DFT-HSE06 gives SrHf4As6O24 [No. 148] a theoretical direct band gap of 6.48 eV, a theoretical band-gap energy (incl. SOC) of 6.48 eV and a theoretical minimum direct band gap with spin-orbit coupling of 6.48 eV.
DFT-HSE06 gives Ta3AlS6 [No. 193] a theoretical direct band gap of 0.98 eV, a theoretical band-gap energy (incl. SOC) of 0.12 eV and a theoretical minimum direct band gap with spin-orbit coupling of 0.98 eV.